Computed values

With PET-OMat-S (machine-learned potential), we obtain for Hf4SiC2As (P-6m2) a C44 of 129.9 GPa, a Poisson's ratio from the Hill-averaged bulk and shear moduli of 0.252, a speed of sound (longitudinal, polycrystalline) of 5.200 km/s, an aggregate shear-wave velocity VS of 2.993 km/s and a Debye temperature from elastic wave velocities of 394.5 K.
Calculations on Y₂TeSeF₂ (C2/m) ((010) biaxial strain, ε = +1%) with PBEsol yield a wavenumber of the lowest-lying optical phonon at the Brillouin zone centre (negative if imaginary) of 35.33 cm⁻¹.